DFT-PBEsol run on TlICl6 (R-3m) finished: mean electron mass = 0.55 electron masses
DFT-PBEsol run on Ba4CdO5 (I4/m), on the lattice of Ba4SrO5 finished: mean electron mass = 0.38 electron masses
rev-vdW-DF2 run on TiO2 (P6222) finished: mean electron mass = 1.18 electron masses [lab value: TiO2 (anatase, I41/amd): electron mass = 1 m_e (single crystal)]
rVV10 run on CClSb (I4mm) finished: mean electron mass = 0.86 electron masses
DFT (r2SCAN) run on zinc blende CdS (F-43m), +3% uniaxial strain along [110], other dimensions held finished: mean electron mass = 0.15 electron masses [lab value: unstrained CdS (phase not stated): electron mass = 0.21 m_e (weighted average over directions)]
DFT-PBEsol run on Cl2ILi (P6_3/mmc), at 1 GPa finished: mean electron mass = 0.48 electron masses
rev-vdW-DF2 run on SeOH2 (Pca21) finished: mean electron mass = 0.42 electron masses
DFT-PBEsol run on CsO4Rb2Re (I-42m) finished: mean electron mass = 0.95 electron masses